DFT results

Crystal	Symmetry	System	Theory	Remark	Result
(0001) SrSnTeO$_6$ surface	P312	terminated by a half-occupied layer of Sr, with 3 O beneath	r²SCAN	-	filled surface-state level above E$_v$ 0.24 eV; directionally averaged tensile surface stress -1.1 N/m
(110) Y$_2$CrO$_6$ surface	C2/c	terminated by O (out of 4 O), with O, Cr, O, 3 O (out of 4 O) and Y beneath	r²SCAN	-	filled surface-state level above E$_v$ 0.47 eV; directionally averaged tensile surface stress 0.9 N/m
(11$\bar{2}$0) Ba$_7$Zr(BO$_3$)$_6$ surface	R$\bar{3}$	terminated by a half-occupied layer of Ba$_2$O$_2$, with Ba beneath	r²SCAN	-	filled surface-state level above E$_v$ 0.17 eV; directionally averaged tensile surface stress 0.7 N/m
YScO2S	P4mm	(100) surface, ending in half a plane of ScOS over YO	r²SCAN	-	filled surface-state level above E$_v$ 0.88 eV; directionally averaged tensile surface stress 0.7 N/m
Ga2Ge2O7	C2/m	(110) surface, ending in 2 O over Ga	r²SCAN	-	filled surface-state level above E$_v$ 0.59 eV; depth of empty surface states below the conduction band minimum 0.11 eV; directionally averaged tensile surface stress 5.6 N/m
(110) NaCl-type potassium hydride surface	-	KH-terminated, with KH beneath	r²SCAN	-	filled surface-state level above E$_v$ 0.54 eV; directionally averaged tensile surface stress 0.1 N/m
BaAg2S2	P-3m1	(10-11) surface, ending in Ag over S	r²SCAN	-	filled surface-state level above E$_v$ 0.18 eV; directionally averaged tensile surface stress 0.2 N/m
KLaFe(CN)6	P-31c	(10-12) surface, ending in N over N (out of C2N), 2 C (out of C2N) and N	r²SCAN	-	filled surface-state level above E$_v$ 0.57 eV; depth of empty surface states below the conduction band minimum 0.60 eV; directionally averaged tensile surface stress 0.4 N/m
(101) PbVO$_3$Cl surface	Pnma	Cl-terminated, with Pb, Cl, O and Pb beneath	r2SCAN+rVV10	-	filled surface-state level above E$_v$ 0.45 eV; directionally averaged tensile surface stress 0.2 N/m
(010) Ba$_4$P$_2$O surface	Cmce	Ba-terminated, with P beneath	r2SCAN+rVV10	-	filled surface-state level above E$_v$ 0.32 eV; directionally averaged tensile surface stress 0.9 N/m
barite (barium sulfate)	-	(001) surface plane, O-terminated, with O and Ba beneath	r²SCAN	-	filled surface-state level above E$_v$ 0.31 eV; depth of empty surface states below the conduction band minimum 0.52 eV; directionally averaged tensile surface stress 0.8 N/m
(21$\bar{3}$4) Y$_3$IrO$_6$ surface	R$\bar{3}$	YO$_2$-terminated, with YIrO$_2$ beneath	r²SCAN	-	filled surface-state level above E$_v$ 0.24 eV; depth of empty surface states below the conduction band minimum 2.07 eV; directionally averaged tensile surface stress 0.5 N/m
ferrous pseudobrookite (iron dititanate)	-	(023) surface plane, O-terminated, with O, O and O beneath	r2SCAN+U	-	filled surface-state level above E$_v$ 0.29 eV; depth of empty surface states below the conduction band minimum 0.23 eV; directionally averaged tensile surface stress 1.9 N/m
(010) Nd$_2$Ta$_2$O$_7$Cl$_2$ surface	C2/m	Nd$_2$Ta$_2$O$_7$Cl$_2$-terminated, with Nd$_2$Ta$_2$O$_7$Cl$_2$ beneath	r²SCAN	4f levels left out	filled surface-state level above E$_v$ 0.29 eV; depth of empty surface states below the conduction band minimum 0.35 eV; directionally averaged tensile surface stress 1.5 N/m
Na3SbO4	P2/c	(010) surface, ending in Na over Na and 2 O	r²SCAN	-	filled surface-state level above E$_v$ 0.39 eV; directionally averaged tensile surface stress 0.1 N/m
(001) Na$_3$LiP$_2$O$_7$ surface	C222$_1$	terminated by a half-occupied layer of Na, with O beneath	r²SCAN	-	filled surface-state level above E$_v$ 0.11 eV; depth of empty surface states below the conduction band minimum 0.30 eV; directionally averaged tensile surface stress 0.0 N/m
(011) C$_6$H$_{12}$Ga$_4$O$_{18}$P$_6$ surface	P$\bar{1}$	terminated by a half-occupied layer of O, with O, P, H, GaHO, a half-occupied layer of O and C beneath	r2SCAN+rVV10	-	filled surface-state level above E$_v$ 2.32 eV; depth of empty surface states below the conduction band minimum 0.45 eV; directionally averaged tensile surface stress 0.6 N/m
(210) barite-type strontium sulfate surface	-	O-terminated, with O and SrSO$_2$ beneath	r²SCAN	-	filled surface-state level above E$_v$ 0.62 eV; depth of empty surface states below the conduction band minimum 0.13 eV; directionally averaged tensile surface stress 1.2 N/m
CaO$_2$ (calcium peroxide)	Pna2$_1$	(100) surface plane, O-terminated, with Ca beneath	r²SCAN	-	filled surface-state level above E$_v$ 0.30 eV; depth of empty surface states below the conduction band minimum 0.85 eV; directionally averaged tensile surface stress 0.5 N/m
Ba2NiRhO6	Fm-3m	(111) surface, ending in half a plane of Ni over BaO3	r2SCAN+U	-	filled surface-state level above E$_v$ 0.15 eV; directionally averaged tensile surface stress -0.7 N/m
LiAlCl4	P21/c	(100) surface, ending in Cl over Cl and Al	r²SCAN	-	filled surface-state level above E$_v$ 0.36 eV; directionally averaged tensile surface stress 0.1 N/m
(0001) BiTa$_7$O$_{19}$ surface	P$\bar{6}$c2	terminated by a half-occupied layer of O, with O beneath	r²SCAN	-	filled surface-state level above E$_v$ 0.38 eV; directionally averaged tensile surface stress 2.5 N/m
CuGaO2	Pna21	(100) surface, ending in O over Ga, O and Cu	r²SCAN	-	filled surface-state level above E$_v$ 0.21 eV; depth of empty surface states below the conduction band minimum 0.18 eV; directionally averaged tensile surface stress 0.7 N/m
(001) calcium metagermanate wollastonite surface	P$\bar{1}$	O-terminated, with Ca and GeO beneath	r²SCAN	-	filled surface-state level above E$_v$ 0.34 eV; directionally averaged tensile surface stress 0.1 N/m